First-principles data

* NbSnS2Se2 in P-3m1, trigonal: vdW-DF2 density of states N(E) averaged over approximately EF ± 0.2 eV 0.498 states/eV per atom
* HfGe3Si2N8 in R3m: PBEsol second-order elastic constant C13 138.8 GPa, second-order elastic constant C33 439.3 GPa, second-order elastic constant C44 106.7 GPa, isotropic Poisson ratio (VRH) 0.286, longitudinal sound speed in the polycrystalline material 7.774 km s⁻¹, aggregate shear-wave velocity VS 4.254 km s⁻¹
* Ag2CdGeS3Se in Cm, monoclinic: PBEsol θD from elastic constants 212.9 K
* KSrSb in F-43m, cubic: PBEsol mean atomic volume 42 A^3/atom
* TlBiTe2 in R3m, rhombohedral: PBEsol (remark: doubtful) lattice thermal conductivity κL along c at 300 K 0.805 W/(m K)
* PtO2F2 in P-1, triclinic: DD-r2SCANH calculated lowest direct band-gap energy E_dir 3.004 eV
* HgSe in Pnma, orthorhombic, (100)-plane biaxial strain: -2.25%, cell clamped out of plane: rVV10 calculated electronic band gap 0.0 eV [measured: unstrained HgSe (F-43m): band gap = 0.0 eV (zero-gap material)]
* InAlGa2P3As in Pm, monoclinic: HSE12s calculated lowest direct band-gap energy E_dir 1.983 eV
* ilmenite-type MgGeO3, +1.5% biaxial strain parallel to (10-10): MACE-MPA-0+D3(BJ) (machine-learned potential) minimum optical phonon frequency ω_min at the Γ point (imaginary modes negative) 183.7 cm-1
* GaAlTe3 in Cmc21, orthorhombic: SCAN+rVV10 electron effective mass m* 0.25 m₀
* TaVIr6Al4 in I4/mmm, -1.2% uniaxial strain along [001]: PBEsol mean ε_trans 0.402 %
* Mg2ZrCu4Ge in P4/mmm: r2SCAN+SOC E_form 0.0 eV atom⁻¹
* VGe2 in I4/mmm: HSEsol (remark: without LO-TO splitting) highest optical phonon frequency at Γ 264 cm-1
* Fr2MoCuI6 in Fm-3m, cubic, at 1 GPa: r2SCAN (remark: not the ground state) mean atomic volume 37 A^3/atom
* Ga4P2AsSb in P-4m2, tetragonal: GFN1-xTB (tight binding) minimum optical phonon frequency ω_min at the Γ point (imaginary modes negative) 40.29 cm-1
* AgCd2AlTe4 in I-42m, tetragonal, at 4.5 GPa: PBEsol mean atomic volume 29 A^3/atom